First-principles data

Q: What does r2SCAN meta-GGA give for LaPtSn in Cmc21?
A: The net magnetic moment is 0.00 μB per atom.

Q: What does r2SCAN meta-GGA give for ZnMnGe2N4 in P21?
A: The net magnetic moment is 0.00 μB per atom.